When Er₃O₄Cl (#63) is calculated with DFT-r2SCAN (remark: without LO-TO splitting), the top zone-centre optical mode is 635 cm⁻¹. When Ti₄MoTe₄ (110) (#87) is calculated with DFT-PBEsol, the E_surf is 0.45 J/m2. We ran DFT-r2SCAN on BaNi8P4 (I4/m) and found that its ρ is 6.93 g cm⁻³, its energy relative to competing phases is 5 meV/atom, its cohesive energy is 4.74 eV per atom and its DOS at the Fermi level is 0.57 per eV per atom. When InSbTe₃ (#160) is calculated with DFT-HSE06, the calculated E_g (direct) is 0.87 eV.